r2SCAN run on NbTi2CoS6 (R-3) finished: V/N = 17.3 Å3/atom
r2SCAN run on Mo4SrO8 (P-1) finished: mass per unit volume = 5.48 g/cm3, decomposition energy (negative if stable) = 53 meV/atom, cohesive energy per atom = 5.86 eV/atom
r2SCAN run on Rh2PtYO6 (Cmmm) (remark: the magnetic order is undecided) finished: maximum local magnetic moment = 0.14 Bohr magnetons, magnetisation μ_0M = 0.06 T, absolute value of the spin polarization at E_F = 62 %
r2SCAN+U run on MgNiB2O6 (R-3) finished: bulk modulus K = 162 GPa
r2SCAN+rVV10 run on (1 1 8) ordered LiZnIn0.5Ga2.5As4 surface (Pmm2) finished: specific surface energy = 0.77 J/m^2
r2SCAN+rVV10 run on (1 1 1) Se5S surface (C2/c) finished: specific surface energy = 0.25 J/m^2
r2SCAN+rVV10 run on (1 1 1) V2MnK2O7 surface (C2/c) finished: specific surface energy = 0.56 J/m^2
Meep, on r2SCAN with the gap of HSE06 run on DyBi2O4Cl (P4/mmm) finished: wire grid polarizer contrast ratio at 193 nm = 40.1 dB, wire-grid polarizer transmittance at 193 nm = 17 %
r2SCAN run on CaCu3Se3 (P63/mmc) finished: photon-energy span of the optically clear window above the lowest-lying plasmon mode = 0.50 eV, photon-energy span of the hyperbolic band = 0.40 eV, CIELAB chroma = 12, L* value = 47, CIELAB a* = 4, CIELAB b* = -11
HSE06, without spin-orbit coupling run on In2Ho4O9 (Cmc2_1), wavelength: 213, thickness: 1200, diameter: 40, bias: 3, gap: HSE06, bands: semilocal (remark: 4f levels left out) finished: calculated band gap energy E_g of the photodiode material = 3.86 eV
r2SCAN, for the best-conducting or the mean polarisation run on Hg2In3 (I4/mmm) finished: lowest plasmon energy for the most conductive or the average polarisation = 10.01 eV
r2SCAN+rVV10 run on Zn3In (P63/mmc) finished: plasma frequency for light polarized along a = 9.42 eV, plasma energy along the b direction = 9.42 eV, plasma frequency ω_p along c = 9.92 eV, highest Drude plasma frequency along any direction = 9.92 eV
Boltzmann equation in the hybrid HSE06 run on CrAlF6 (R-3), temperature: 300 (remark: without scattering by spins) finished: HSE06 lattice thermal conductivity κ_lat at 300 K, averaged over x, y and z = 11.6 W/mK, lowest directional lattice thermal conductivity at 300 K from the Boltzmann transport equation with HSE06 = 10.18 W/mK, lattice thermal conductivity anisotropy ratio κ_max/κ_min at 300 K (BTE, HSE06) = 1.43
a model fitted to full electron-phonon transport (PBEsol, on bands fitted to HSE06's, with spin-orbit coupling) run on BC2N (R3m), carriers: holes finished: peak directionally averaged thermoelectric power factor for holes, predicted by a model fit to full matrix elements = 170 μW/(cm K²)
Boltzmann equation in PET-OMat, on a structure that the potential relaxed and DFT didn't run on triclinic VFeO4 (P-1), temperature: 300 finished: phonon ⟨Γ/ω⟩ at 300 K (MLIP, BTE) = 2.19 %, off-diagonal share of the lattice thermal conductivity at 300 K in an MLIP-based BTE calculation = 13.37 %, fraction of the scattering of heat-carrying phonons arising from four-phonon (4ph) processes at 300 K in a Boltzmann transport calculation with a machine learning interatomic potential (MLIP) = 9.6 %, thermal-conductivity-weighted median phonon mean free path at 300 K from the BTE with a machine-learning interatomic potential = 34.5 nm
r2SCAN run on (2-1-13) Rb2Mo3O12Te surface (R3) (remark: perhaps lowered by a distortion) finished: specific surface energy = 0.32 J/m^2